Computed values

PBE0-D4//rev-vdW-DF2 run on gaseous Bi2I6 in the saturated vapor over solid BiI3, layer structure, SG R-3, 2 f.u./primitive cell (remark: the same calculation in rev-vdW-DF2 missed its lab check on differences between like compounds; melting and decomposition are ignored) finished: gas-phase mole fraction at the 1 Torr saturation temperature = 1.2e-05
ωB97M-V/SMD//B3LYP-D4 run on combined attack of HF and H3O⁺ on a Sc(OH)2(H2O)-OSc(OH)2(H2O) cluster representing Sc2O3 with Sc–O bond rupture in aqueous medium, via initial addition of the incoming ligand to the metal, 1 M etchant as a preformed complex, 3 added explicit waters (remark: this method missed its lab check; includes the metal's uptake of water; the metal may hold too few waters; forms with a further bridge, which can be much lower, were left out) finished: G_rel of the reactant complex (RC) at 25 °C, with the infinitely separated reactants set to zero = -152.3 kJ/mol, Gibbs free energy of the first transition state (Sc-F bond formation) relative to the separated reactants at 25 °C = -108.5 kJ/mol, ΔG of the intermediate vs. separated reactants (bond intact, new ligand other than H2O on the metal, 25 °C) = -185.4 kJ/mol, G_rel(TS2) at 25 °C (Sc–O bond rupture, isolated reactants = 0) = -127.0 kJ/mol, Gibbs energy ΔG of the post-reactive complex relative to the reactants at infinite separation (25 °C) = -138.9 kJ/mol
rev-vdW-DF2 run on hydroxyl-terminated α-Al2O3(0001) (15.3 μ-OH/nm²), band of the symmetric C-H stretch of CH3 bonded to Si (2 modes per cell) at the reacting site after the step O-H* + SiMe2(NMe2)2 → O-SiMe2(NMe2)* + HNMe2, 1.4 nm² surface cell (remark: such values missed their lab check in r2SCAN+rVV10; the product may have lower forms) finished: harmonic vibrational frequency (intensity-weighted average) = 2926 1/cm
r²SCAN+rVV10 run on polar orthorhombic (Pca21) Hf0.75Zr0.25O2 with Ba on 3.12% of the cation sites and compensating vacancies on 1.56% of the O sites, zero external stress, one Hf23Zr8BaO63 SQS supercell, one domain, index 1 for the long axis and 3 for the polar axis, pointing along P relative to fluorite (remark: not checked against measurements) finished: 33 component of the piezoelectric strain tensor d = -2.4 pm/V, 31 component of the piezoelectric strain tensor d = -2.3 pm/V, 32 component of the piezoelectric strain tensor d = -3.0 pm/V, 15 component of the piezoelectric strain tensor d = -2.8 pm/V, 24 component of the piezoelectric strain tensor d = 6.2 pm/V, thin-film piezoelectric coefficient d33,f along c, substrate-clamped = -4.04 pm/V
ωB97M-V//r²SCAN+rVV10 run on HCl on hydroxylated β-phase Ga2O3(010), 5.8 terminal and 5.8 bridging OH per nm², coverage 0.73 per nm², reacted: split into Cl (on Ga) and H (on O), 1 Cl-H bond opened (remark: not checked against measurements; other products may be lower) finished: energy change on reactive adsorption of the gas-phase molecule (negative if exothermic) = -1.39 eV
scalar-relativistic r²SCAN run on As + Hf system (two neutral atoms in free space), lowest electronic state identified finished: highest occupied molecular orbital energy at a separation of 0.35 Å = -5.67 eV, highest occupied molecular orbital energy at a separation of 0.4 Å = -4.77 eV, highest occupied molecular orbital energy at a separation of 0.45 Å = -4.48 eV, highest occupied molecular orbital energy at a separation of 0.5 Å = -4.56 eV, highest occupied molecular orbital energy at a separation of 0.6 Å = -5.20 eV, highest occupied molecular orbital energy at a separation of 0.7 Å = -5.06 eV
DFT-r2SCAN run on trigonal NaCu4S4 (space group P-3m1), r2SCAN-relaxed structure finished: ρ₀λ product along a (constant mean free path approximation) = 18.7 ×10⁻¹⁶ Ω m², resistivity–mean free path product for transport along c, constant-λ approximation = 3650 ×10⁻¹⁶ Ω m², constant-mean-free-path ρλ (harmonic mean over the three principal axes) = 27.9 ×10⁻¹⁶ Ω m²
harmonic transition-state theory on RPBE//rev-vdW-DF2 run on the reaction HCOOH* → COOH* + H* on Mo(110) precovered with 6.2 O per nm², 1.12 nm² cell (remark: the barrier may be too high, as the path starts above the reactants' lowest state; the layer rearranges into a higher form than its reference, and a lower one may exist) finished: log10 of the reverse rate constant in s⁻¹ at 300 °C, per site at unit coverages = 5.6